DFT results

## Ca7F48LiMg16 (space group P2, monoclinic)
r2SCAN0 results
remark: the magnetic order is undecided
magnetic moment: 0.01 μB/atom

## Be3CdS5Zn (space group P21, monoclinic)
r2SCAN+rVV10 results
magnetic moment: 0.00 μB/atom

## O6SbTiTl (space group P312, trigonal)
DFT (r2SCAN) results
magnetic moment: 0.00 μB/atom

## Cs5N8O8Sc12 (space group P2/m, monoclinic)
r2SCAN+rVV10 results
magnetic moment: 0.00 μB/atom